First-principles data

At the HSE06 level, Bi_Ge (next to 4 Ge, 1 Nb, 5 Si and 4 Ti) in NbTi3Ge5Si3 (P2) (1-in-15 replacement) shows a N(E) within ~0.4 eV of E_F of 0.245 states/eV per atom. According to r²SCAN, V_Mo (q = 0) in MoZr2N3 (C2/m) (36-atom supercell) has a N(E) within ~0.4 eV of E_F of 0.305 states/eV per atom. At the LDA level, BiAg14Au (Amm2) shows a N(E) within ~0.4 eV of E_F of 0.299 states/eV per atom. At the PBEsol level, Ga_Al (next to 6 Al and 6 Ta) in Al2Ta5TiC4 (P3m1) (1-in-8 replacement) shows a N(E) within ~0.4 eV of E_F of 0.289 states/eV per atom. At the r²SCAN level, V_Fe (q = 0) (8-fold site) in AlCoFe (P3m1) (36-atom supercell) shows a N(E) within ~0.4 eV of E_F of 0.523 states/eV per atom, a spin polarization near the Fermi level of -32.13 % and a maximum atom-resolved spin moment of 2.964 μB. According to r2SCAN+D3(BJ), V_Ga (q = 0) (next to 8 Ta) in Ga5Ta6 (P63/mmc) (44-atom supercell) has a N(E) within ~0.4 eV of E_F of 0.410 states/eV per atom. At the PBEsol level, Al_Ca (q = 0) in Al4Ga3MgCa2 (P-4m2) (30-atom supercell) shows a N(E) within ~0.4 eV of E_F of 0.313 states/eV per atom. At the v2-sregTM level, Co2Ti (Pnma) shows a N(E) within ~0.4 eV of E_F of 0.753 states/eV per atom, a spin polarization near the Fermi level of -17.43 % and a maximum atom-resolved spin moment of 0.880 μB. At the rev-vdW-DF2 level, AlCuCaBa (R3m) shows a N(E) within ~0.4 eV of E_F of 0.927 states/eV per atom. According to r2SCAN+rVV10, Al_Ni in awaruite (FeNi3) (1-in-24 replacement) has a N(E) within ~0.4 eV of E_F of 0.634 states/eV per atom, a spin polarization near the Fermi level of -55.87 % and a maximum atom-resolved spin moment of 3.198 μB. At the PBEsol level, Al2ScLa (Fm-3m) shows a N(E) within ~0.4 eV of E_F of 0.510 states/eV per atom. According to HSE06, MgAg3Ga3 (R-3) has a N(E) within ~0.4 eV of E_F of 0.205 states/eV per atom. According to r²SCAN, Zr_Nb (3-fold site) in GaNb3C2 (P63/mmc) (1-in-24 replacement) has a N(E) within ~0.4 eV of E_F of 0.306 states/eV per atom. According to r2SCAN+rVV10, Nb3MoCo2Cu2 (P4mm) has a N(E) within ~0.4 eV of E_F of 0.917 states/eV per atom. According to PBEsol, In4Fe3 (C2/m) has a N(E) within ~0.4 eV of E_F of 0.653 states/eV per atom, a spin polarization near the Fermi level of -46.61 % and a maximum atom-resolved spin moment of 2.538 μB. At the HSE12 level, a vanadium-for-Mo substitution (6-fold site) in tetragonal pentamolybdenum trisilicide (x_V = 5%) shows a N(E) within ~0.4 eV of E_F of 0.406 states/eV per atom.